| formula | space group | theory | result |
|---|---|---|---|
| Ba<sub>2</sub>NbO<sub>6</sub>Zr | P4/mmm | DFT (PBEsol) | formation enthalpy -3.15 eV per atom |
| InSbSn<sub>2</sub> | Fm-3m | DFT (PBE) | lowest ω<sub>opt</sub>(Γ) (< 0 if imaginary) 57.48 cm-1 |